| Compound | Symmetry | System | Functional | Result | experiment |
|---|---|---|---|---|---|
| Ga2 Pt2 Sn1 | #164 | wavelength: 633, thickness: 10 | PBEsol, for the best-conducting or the mean polarisation | first plasmon energy E_p (best-conducting or mean polarisation) 13.12 eV | - |
| Br3 I1 Tl4 | #229 | - | r²SCAN+rVV10 | static dielectric constant κ 52.2 | - |
| Be1 Br5 Li1 Pd1 | #6 | - | r²SCAN+rVV10 | mass density 4.33 g cm⁻³; decomposition energy (negative if stable) 38 meV/atom; cohesive energy E_c 3.15 eV per atom | - |
| AgSb2Se3Cl | C2/m | - | HSE06 with spin-orbit coupling | theoretical band-gap energy 0.66 eV | - |
| Ca1 I6 Sc2 | #149 | - | r²SCAN+rVV10 | mass density 4.49 g cm⁻³; cohesive energy E_c 3.58 eV per atom | - |
| Ni1 O4 Sm1 Sr1 | #107 | - | DFT-r2SCAN | V/N 12.4 Å^3/atom | - |
| S3 Sb1 Tl3 | #160 | - | DFT-HSE06 | theoretical band-gap energy 1.02 eV | band gap = 1.48 eV (direct) |
| CsCu4SeS2 | P4/mmm | - | DFT-r2SCAN | ΔH_f -0.51 eV per atom | - |
| Cu1 Ge1 I2 | #164 | - | r²SCAN+rVV10 | V/N 29.9 Å^3/atom | - |
| Rb2ZrSCl4 | P4/mmm | - | DFT-r2SCAN | magnetic moment 0.00 Bohr magnetons per atom | - |
| Ga1 Li1 Mg2 | #225 | - | DFT-PBEsol | intrinsic (phonon-limited) resistivity along the easy transport direction at 300 K 24.97 uOhm cm; resistivity anisotropy ρ_max/ρ_min 1.00; resistivity due to phonon scattering at 77 K, calculated with Ziman's formula 4.38 uOhm cm; relative temperature coefficient of the electron-phonon resistivity, d(ln ρ)/dT, at 300 K 0.36 % per K; electron mean free time in the Drude model at 300 K 10.6 fs; Drude plasma frequency ω_p from PBEsol 4.30 eV | - |
| ZnO (zinc oxide) | - | carriers: electrons | PBEsol, with HSE06's band energies | n-type density-of-states effective mass from HSE06 bands 0.25 m_e | - |